Simulation summary

tetragonal Ag<sub>5</sub>Cu<sub>2</sub> (I4/mmm, no. 139) by GGA-PBEsol -> density of states within about 0.2 eV of the Fermi level 0.282 states/eV per atom, shear modulus (Hill average) 36.77 GPa, Young's modulus (Hill average) 100.8 GPa, elastic constant C11 179.5 GPa, elastic constant C12 87.19 GPa, elastic constant C13 122.0 GPa
Pd12In3Sn (P4/mmm) by SevenNet-l3i5 (machine-learned potential) -> elastic constant C44 60.46 GPa, Poisson's ratio (Hill average) 0.363, longitudinal speed of sound in a polycrystal 4.324 km/s, transverse speed of sound in a polycrystal 2.007 km/s, elastic Debye temperature 264.0 K
Y4AsSb2Se (Imma), Imma order with 62% unlike pairs by LDA -> density of states within about 0.4 eV of the Fermi level 0.262 states/eV per atom
rhombohedral Al<sub>5</sub>P<sub>2</sub>BiSb<sub>2</sub> (R3m, no. 160) by HSE06 -> computed band gap 0.6 eV
tetragonal Zr<sub>4</sub>TaC<sub>5</sub> (I4/m, no. 87) by GGA-PBEsol -> volume 12 Å³ per atom
trigonal La<sub>2</sub>GeBr<sub>2</sub> (P-3m1, no. 164) by r2SCAN+D3(BJ) (remark: without LO-TO splitting) -> top optical phonon 185 cm⁻¹
Ba2LuBiO6 (C2/m) by HSE06 -> shortest distance from Bi to another atom 2.088 Å
rhombohedral Hg<sub>4</sub>Se<sub>3</sub>Te (R3m, no. 160) by PET-MAD-S 1.6 (machine-learned potential) -> shear modulus (Hill average) 12.80 GPa, Young's modulus (Hill average) 34.97 GPa, elastic constant C11 65.53 GPa, elastic constant C12 34.78 GPa, elastic constant C13 30.03 GPa, elastic constant C33 71.55 GPa
rhombohedral HfOI<sub>2</sub> (R3m, no. 160), at 1 GPa by vdW-DF-cx -> volume 23 Å³ per atom
monoclinic K<sub>2</sub>Ti<sub>4</sub>O<sub>9</sub> (C2/m, no. 12) by GGA-PBEsol -> mean electron mass 2.46 electron masses
monoclinic Hf<sub>5</sub>Fe (C2/m, no. 12), +1% uniaxial strain along [001] by GGA-PBEsol -> volume 19 Å³ per atom
monoclinic Ru<sub>3</sub>CoCu<sub>6</sub>Al<sub>2</sub> (Cm, no. 8) by HSE06 -> density of states within about 0.4 eV of the Fermi level 0.333 states/eV per atom, spin polarisation near the Fermi level -14.71 %, largest spin moment on one atom 2.256 μB